DFT results

With r2SCAN meta-GGA, we obtain for monoclinic ordered Hf0.75Zr0.25O2 (space group C2/m, no. 12) a lowest optical phonon at the zone centre (negative if imaginary) of 84.66 cm⁻¹.
With GGA-PBEsol, we obtain for tetragonal W2IrPt intermetallic (space group P4/mmm, no. 123) a formation energy of -0.26 eV/atom.
Calculations on tetragonal Ir4PdAuZn6 intermetallic (space group I4/mmm, no. 139) (+2% uniaxial strain parallel to [001]) with HSEsol yield a density of states within about 0.4 eV of the Fermi level of 0.279 states/eV per atom, an energy relative to the unstrained cell of 2.620 meV/atom and a uniaxial stress, positive in tension of 2.985 GPa.
Calculations on triclinic ordered TaAs0.75P1.25 (space group P1, no. 1) with r2SCAN meta-GGA yield a bulk modulus of 161 GPa.